Simulation summary

Formula & Symmetry & Case & Method & Result & lab value \\
\hline
PtTiZn & P4/nmm, no. 129 & - & DFT-PBEsol & energy of formation -0.5 eV per atom & - \\
calcium pyrotantalate & P$\bar{1}$, no. 2 & in the Ca$_{2}$V$_{2}$O$_{7}$ lattice & DFT-PBEsol & static permittivity 10 & unstrained Ca2Ta2O7 (monoclinic weberite polytype): static permittivity = 22.6 (ceramic, microwave frequency, corrected for porosity) \\
BiK$_{2}$Li$_{4}$Sb & Pmm2, no. 25 & -0.75% axial strain in the [001] direction & DFT-r2SCAN & lowest optical phonon at the zone centre (negative if imaginary) 64.51 cm⁻¹ & - \\
InAlPSb & Pmm2 & - & DFT-r2SCAN & volume 27 Å³ per atom & - \\